Computed values

When CuCoAs2O7 in P1 is calculated with HSE, the electronic contribution to the dielectric constant is 3.54, the refr. index is 1.88, the birefringence is 0.061, the normal-incidence reflectivity from ε_∞ is 0.093 and the electronic contribution to the polarizability is 14.4 Å³ per formula unit. When free holes in Na2ZnSi2O6 in Fdd2 is calculated with HSE06+SOC (remark: The holes are so heavy that they may hop rather than move in bands, which the calculation assumes), the thermopower at 900 K for a doping level of 1e+18 cm⁻³ is 893 uV/K, the thermopower at 900 K for a doping level of 1e+19 cm⁻³ is 695 uV/K, the thermopower at 900 K for a doping level of 1e+20 cm⁻³ is 496 uV/K and the thermopower at 900 K for a doping level of 1e+21 cm⁻³ is 297 uV/K.